Within GGA-PBEsol, a Cr dopant on a Ni site in RbNiCl3 (P63/mmc) (sublattice concentration 1/6) (remark: doubtful) is found to have a calculated largest energy gap near the Fermi level of 0.941 eV.